First-principles data

Within GFN1-xTB (tight binding), Ag2BrCl (#123) is found to have a volume of 23.5 Å³/atom. InAl4P2As3(11-20) (#160) (t_film = 6.0 Å) was studied in PBEsol, where its computed band-gap energy equals 0.34 eV. Within PBE, the (100) surface of Au9HgSn2 (C2) (13.2 Å film) is found to have an electron work function of 4.56 eV. NbCr2Ga (Ama2) was studied in PBEsol, where its crystallographic density Dx equals 8.250 g/cm^3, its average nearest-neighbour interatomic distance equals 2.421 Å, its unit cell dimension a equals 4.760 Å, its unit-cell parameter b equals 6.696 Å, its c equals 6.735 Å and its average nearest-neighbor distance around Cr (CN = 14) equals 2.759 Å. orthorhombic MgGeN2(010) (t_film = 10.0 Å) was studied in PBE, where its electron affinity (EA) equals 3.28 eV. Within PBE, MgHgSeTe(11-20) (#160) (t_film = 8.9 Å) (remark: doubtful: it includes the strain energy of another functional's geometry) is found to have a surface energy σ of 0.24 J/m². A two-dimensional structure of SrFI was studied in PBE0@PBE, where its computed band-gap energy equals 6.46 eV. Within PBE, Zn2SeS (P-4m2) is found to have an orientationally averaged electronic relative permittivity εr,∞ of 6.608 and a long-wavelength index of refraction (isotropic average) of 2.571. Mg3Zn2O5(001) (#71) (t_film = 7.5 Å) was studied in PBE+D3(BJ) (remark: doubtful: it includes the strain energy of another functional's geometry), where its surface energy σ equals 2.55 J/m². Within LDA, K2AgTaS4(010) (#70) (t_film = 16.9 Å) is found to have an electron affinity (EA) of 3.42 eV. B replacing Si (site 2 of 5) in Ge7Si5 (#156) (1/15 substitution) was studied in TPSS (remark: doubtful: it includes the strain energy of another functional's geometry), where its energy of substitution equals 0.84 eV. Within PET-MAD-S 1.6 (machine-learned potential), YScN2 (#12) is found to have an arithmetic mean of the Voigt and Reuss shear moduli of 133.5 GPa and a VRH-averaged elastic modulus E of 313.0 GPa.